TiPd7 (C2/m) / r²SCAN / lattice constant a: 5.518 Å / lattice constant b: 5.517 Å / lattice constant c: 8.280 Å
Zn₃Se₂Te (No. 44) / r²SCAN / lattice constant a: 4.118 Å / lattice constant b: 12.34 Å / lattice constant c: 5.804 Å
B4 magnesium selenide, Bi substituting for Se, 1 in every 36 substituted / r²SCAN / lattice constant a: 4.229 Å / lattice constant c: 6.860 Å / mean distance from the doped site to its 4 nearest neighbours: 2.827 Å / change in volume per atom: 0.988 %
SnHgAg₂STe₃ (No. 8) / r²SCAN / lattice constant a: 8.823 Å / lattice constant b: 9.000 Å / lattice constant c: 7.674 Å / density: 6.293 g/cm³ / mean distance to the nearest neighbour: 2.630 Å / mean distance from S to its 4 nearest neighbours: 2.562 Å
Ag₂MnSnS₄ (silver manganese tin sulfide) (No. 82), Ge substituting for Sn, 1 in every 4 substituted / r²SCAN / lattice constant a: 5.798 Å / lattice constant c: 11.04 Å / mean distance from the doped site to its 4 nearest neighbours: 2.242 Å / change in volume per atom: -1.679 %
CaCuBi intermetallic (No. 157) / r²SCAN / lattice constant a: 7.315 Å / lattice constant c: 4.588 Å
Ni₄Pt₄Ge₅Si₃ (No. 8) / r²SCAN / lattice constant a: 10.85 Å / lattice constant b: 7.113 Å / lattice constant c: 5.991 Å
In₆GaN₇ (indium gallium nitride) (No. 119) / r²SCAN / lattice constant a: 3.477 Å / lattice constant c: 34.62 Å
rhombohedral Bi (R-3m) / r²SCAN / lattice constant a: 4.530 Å / lattice constant c: 12.43 Å / density: 9.422 g/cm³ / mean distance to the nearest neighbour: 3.071 Å / mean distance from Bi to its 6 nearest neighbours: 3.357 Å [measured: a = 4.55, c = 11.86 Å (trigonal), density = 9.78 g/cm³ (rhombohedral, 293 K)]
RhPtCu₆ intermetallic (No. 123), Ni substituting for Rh, 1 in every 4 substituted / r²SCAN / lattice constant a: 3.661 Å / lattice constant c: 7.285 Å / mean distance from the doped site to its 12 nearest neighbours: 2.539 Å / change in volume per atom: -0.913 %
BaTi2Nb2O6 (Cmmm), F substituting for O (6-fold site), 1 in 18 / r²SCAN / lattice constant a: 5.816 Å / lattice constant b: 5.822 Å / lattice constant c: 8.181 Å / mean distance from the doped site to its 2 nearest neighbours: 2.125 Å / change in volume per atom: 0.295 %
V₃Mo₄ intermetallic (No. 148), Hf substituting for Mo (next to 2 Mo and 6 V), 1 in every 16 substituted / r²SCAN / lattice constant a: 11.55 Å / lattice constant c: 5.337 Å / mean distance from the doped site to its 8 nearest neighbours: 2.748 Å / change in volume per atom: 1.332 %
MgScPd4Ga2 (P4/mmm), Ag substituting for Pd, 1 in 16 / r²SCAN / lattice constant a: 4.472 Å / lattice constant c: 6.214 Å / mean distance from the doped site to its 14 nearest neighbours: 2.931 Å / change in volume per atom: 0.700 %
LuAgTe₂ (lutetium silver telluride) (No. 164), As substituting for Te, 1 in every 18 substituted / r²SCAN / lattice constant a: 4.276 Å / lattice constant c: 6.997 Å / mean distance from the doped site to its 6 nearest neighbours: 2.733 Å / change in volume per atom: -1.316 %
Ta₂Se (tantalum selenide) (No. 129), Mg substituting for Ta (13-fold site), 1 in every 16 substituted / r2SCAN+D3(BJ) / lattice constant a: 3.369 Å / lattice constant c: 9.965 Å / mean distance from the doped site to its 13 nearest neighbours: 3.001 Å / change in volume per atom: 0.903 %
Mg₅RhAg intermetallic (No. 123), Ni substituting for Rh, 1 in every 4 substituted / r²SCAN / lattice constant a: 4.532 Å / lattice constant c: 6.666 Å / mean distance from the doped site to its 8 nearest neighbours: 2.661 Å / change in volume per atom: -0.377 %